Simulation summary

1. Al2Co (Cmcm, No. 63): GGA-PBEsol theoretical band gap Eg 0.00 eV
2. AlInN2 (Pmma): HSE06@PBE theoretical band gap Eg 1.68 eV; vs expt.: Al0.5In0.5N (alloy, wurtzite, P63mc): optical gap 2.56 eV (film, sputtered on sapphire, degenerate n-type 10^20-10^21 cm-3, Burstein-Moss shifted)